Simulation summary

Within GGA-PBEsol, AgZnPO4 [I-4] is found to have a low-frequency dielectric constant of 7.2.